Computed values

the reaction MoH2Cp2* → MoHCp2* + H* on Mo(111) by r²SCAN+rVV10//rev-vdW-DF2 (remark: the same calculation in rev-vdW-DF2 missed its lab check; it probably has a faster way to split) => forward barrier E_a,fwd, referenced to the adsorbed reactant 0.08 eV, TS energy vs. gas-phase reactant -4.08 eV
loss of one H atom from adsorbed CH3C(CH)CHC(CH3)CH2O to the Ru(10-11) surface, leaving CH3C(C)CHC(CH3)CH2O* and H* by rev-vdW-DF2 (remark: this method missed its lab check) => forward barrier E_a,fwd, referenced to the adsorbed reactant 0.39 eV